Computed values

Crystal, System, Theory, Remark, Theoretical mean energy of the second-lowest minority-spin impurity band in the gap (above the valence band edge) [eV], Theoretical bottom of the second-lowest minority-spin impurity band in the gap (above the valence band edge) [eV], Theoretical top of the second-lowest minority-spin impurity band in the gap (above the valence band edge) [eV], Filling of the second-lowest minority-spin impurity band in the gap [%], Share on Tl of the second-lowest minority-spin impurity band in the gap [%], Share on Tl's neighbors of the second-lowest minority-spin impurity band in the gap [%]
4H-SiC (P63mc) with Tl on 1.56% of the C sites (7.6×10²⁰ cm⁻³), "periodic array of neutral dopants, site beside 4 Si (hexagonal), at the undoped r2SCAN lattice, site symmetry 3m, no spin-orbit coupling", r2SCAN, "not checked against measurements; another form is close in energy, and other methods may prefer it", 1.78, 1.50, 2.01, 50, 31, 25